Simulation summary

DFT-r2SCAN run on an extra Ir atom in hydrogenated amorphous silicon nitride (SiN:H) with 20% H, charge +2, mean over cells' lowest sites (remark: this method missed its lab check; the glass is a bond-switching model; charge or spin leaves the guest in some cells) finished: nearest-neighbor distance of Ir = 1.62 Å
DFT-r2SCAN run on Ir interstitial in a-HfSiO4, total cell charge +2, mean over cells of the lowest-energy site (remark: this method missed its lab check; a learned potential made the glass) finished: nearest-neighbor distance of Ir = 2.03 Å
DFT-r2SCAN run on an extra Ir atom in amorphous SiO2, charge 0, mean over cells' lowest sites (remark: this method missed its lab check; a learned potential made the glass) finished: nearest-neighbor distance of Ir = 1.91 Å